Simulation summary

Crystal & Symmetry & Functional & Result & expt. \\
\hline
Mn(H$_2$SO$_4$)$_2$(HSO$_4$)$_2$ & P2$_1$/c & r²SCAN+U+rVV10 & net magnetic moment μ 0.19 Bohr magnetons per atom & - \\
SrUN2 & R-3m & r2SCAN & minimum uranium–nitrogen bond distance d$_{min}$ 2.38 Å; minimum strontium–nitrogen bond distance d$_{min}$ 2.75 Å & - \\
KCoTc$_2$O$_8$ & P$\bar{3}$ & r²SCAN+U & mean atoms-in-molecules (AIM) basin volume for K 19.5 Å^3; mean atoms-in-molecules (AIM) basin volume for Co 8.8 Å^3; mean atoms-in-molecules (AIM) basin volume for Tc 11.8 Å^3; mean atoms-in-molecules (AIM) basin volume for O 16.8 Å^3 & - \\
SrV(AsO$_4$)$_2$ & C2/m & r²SCAN+U & maximum sphere-projected spin moment 0.80 μB & - \\
rhombohedral antimony selenide & - & r²SCAN+rVV10 & ab-plane effective electron mass 0.14 m_0; effective mass of electrons along the crystallographic c axis 0.21 m_0 & Sb2Se3 (Pnma): electron mass 2.2 m_e \\
Ba$_2$NbN$_3$ & Cmce & r2SCAN & mean atoms-in-molecules (AIM) basin volume for Ba 26.2 Å^3; mean atoms-in-molecules (AIM) basin volume for Nb 12.1 Å^3; mean atoms-in-molecules (AIM) basin volume for N 19.1 Å^3 & - \\
HfNbB$_2$ & Amm2 & r2SCAN & density of states at the Fermi energy 0.33 per eV per atom & - \\
V$_4$GaC$_2$P & P$\bar{6}$m2 & r2SCAN & unscreened Drude ħω_p 3.18 eV; smallest eigenvalue of the unscreened plasma frequency tensor 1.96 eV; lowest volume plasmon energy E$_p$ 22.26 eV; solar energy absorption of an opaque layer 46 %; luminous transmittance T$_{lum}$ for a 10 nm thin film 21 %; hyperbolic bandwidth 0.00 eV & - \\
Zn$_2$InSbO$_6$ & R3 & r2SCAN & C$_{11}$ 313 GPa; C$_{12}$ 155 GPa; C$_{13}$ 120 GPa; C$_{33}$ 255 GPa; C$_{44}$ 66.3 GPa; C$_{14}$ 3.6 GPa & - \\
C$_5$H$_7$N$_3$ & P2$_1$2$_1$2$_1$ & r²SCAN+rVV10 & K$_0$ 18 GPa & - \\
PdPtF$_6$ & R$\bar{3}$ & HSE06 & calculated band gap 3.16 eV & - \\
Y$_4$IrSe$_3$ & Cmmm & r2SCAN & ħω_p 2.25 eV; RMS Fermi velocity 3.54 ×10⁵ m/s; λ × ρ$_0$ 37.6 ×10⁻¹⁶ Ω m²; ω$_p$,min 1.04 eV; highest plasma frequency ω$_p$ in any direction 3.08 eV; product of bulk resistivity and mean free path (ρ$_{0λ}$) along the optimal axis 20.2 ×10⁻¹⁶ Ω m² & - \\